{"compound": "La6 O12 Zr1", "space_group": "R-3", "system": "V_O⁰ (next to 4 La), 38-atom host supercell", "method": "r²SCAN+rVV10", "electronic density of states near the Fermi level (within about 0.4 eV) [states/eV per atom]": 0.867}
{"compound": "Al6 Cu3 Ru1", "space_group": "P3m1", "method": "r²SCAN+rVV10+SOC", "electronic density of states near the Fermi level (within about 0.4 eV) [states/eV per atom]": 0.207}
{"compound": "Sn1 Ti2", "space_group": "P6_3/mmc", "system": "Lu_Ti (11-fold site), doped with 8.33% lutetium", "method": "PBEsol", "remark": "doubtful: the average over energy may be far from the value at the Fermi level itself, and can even change the other way", "electronic density of states near the Fermi level (within about 0.4 eV) [states/eV per atom]": 0.992}
{"compound": "Bi1 Y5 Zn2", "space_group": "I4/mcm", "system": "Zr_Y (14-fold site), on 1 of 20 sublattice sites", "method": "HSE06", "electronic density of states near the Fermi level (within about 0.4 eV) [states/eV per atom]": 0.645}
{"compound": "Ge1 In1 Zr4", "space_group": "P4/mcc", "system": "V_Ge⁰, 24-atom host supercell", "method": "PBEsol", "electronic density of states near the Fermi level (within about 0.4 eV) [states/eV per atom]": 0.965}
{"compound": "B1 In1 P2", "space_group": "P3m1", "method": "WC", "electronic density of states near the Fermi level (within about 0.4 eV) [states/eV per atom]": 0.132}
{"compound": "Co8 Nb3 Pt1", "space_group": "P3m1", "system": "Hf_Nb (next to 12 Co, 1 Nb and 3 Pt), on 1 of 9 sublattice sites", "method": "r2SCAN", "remark": "not the ground state", "electronic density of states near the Fermi level (within about 0.4 eV) [states/eV per atom]": 1.072, "electron spin polarization in an energy window around EF [%]": -30.44, "total spin magnetic moment of the cell [μB]": 40.42, "maximum local spin moment [μB]": 1.815}
{"compound": "C3 Mo1 Ti2 W1", "space_group": "P1", "method": "MS0", "electronic density of states near the Fermi level (within about 0.4 eV) [states/eV per atom]": 0.345}
{"compound": "Si7C", "space_group": "Cm", "system": "B substituting for C (site 1 of 2), 25% B", "method": "MGGAC", "electronic density of states near the Fermi level (within about 0.4 eV) [states/eV per atom]": 0.104}
{"compound": "Fe1 Ni7", "space_group": "P-6m2", "system": "Ag_Ni (site 1 of 4), doped with 14.3% silver", "method": "LDA", "electronic density of states near the Fermi level (within about 0.4 eV) [states/eV per atom]": 1.406, "electron spin polarization in an energy window around EF [%]": -59.22, "total spin magnetic moment of the cell [μB]": 6.091, "maximum local spin moment [μB]": 2.369}
{"compound": "Cr4 Sb1 Se8", "space_group": "R-3m", "system": "Te_Se (3-fold site), on 1 of 16 sublattice sites", "method": "r²SCAN-L", "electronic density of states near the Fermi level (within about 0.4 eV) [states/eV per atom]": 0.366, "electron spin polarization in an energy window around EF [%]": 79.56, "total spin magnetic moment of the cell [μB]": 22.17, "maximum local spin moment [μB]": 3.163}
{"compound": "HfZr3Sb2P2", "space_group": "P3m1", "system": "neutral Hf vacancy, 32-atom cell", "method": "optB88-vdW", "electronic density of states near the Fermi level (within about 0.4 eV) [states/eV per atom]": 0.475}